{"formula": "antipolar orthorhombic (Pbca) Hf0.5Zr0.5O2 with La on 6.25% of the cation sites and Ta on 6.25% of the cation sites", "case": "clamped to the polar phase's (001) plane at -2% biaxial strain, in its own lowest orientation, one quasi-random Hf14Zr14La2Ta2O64 cell", "xc": "r²SCAN+rVV10", "effective coordination number of lanthanum": 6.9, "mean La bond length [Å]": 2.374, "effective coordination number of hafnium": 6.8, "mean Hf bond length [Å]": 2.137, "effective coordination number of zirconium": 6.7, "mean Zr bond length [Å]": 2.150}